Computed values

compound; method; remark; log10 of the rate constant of the forward reaction in s⁻¹ at 200 °C; log10 of the rate constant of the forward reaction in s⁻¹ at 300 °C; log10 of the rate constant of the forward reaction in s⁻¹ at 400 °C; base-10 logarithm of the per-site reverse rate constant in s⁻¹ at 300 °C and unit coverages; reactive sticking coefficient at 300 °C (log10)
the reaction BHCl2* → BCl2* + H* on Ru(0001); harmonic transition-state theory on r2SCAN+rVV10//rev-vdW-DF2; the same calculation in rev-vdW-DF2 missed its lab check on barriers; 12.4; 12.6; 12.8; 12.2; 0.0